| crystal | system | method | remark | equilibrium charge state for any Fermi level position in the Si gap [e] |
|---|---|---|---|---|
| regular Si atom (as a self-trapping site) near the interface of SiO2 on Si(110) | distance to interface 2 = 4.0 Å, in a-SiO₂, O coordination number 4 | TASK | one site in one model; shallow levels aren't counted | 0.00 |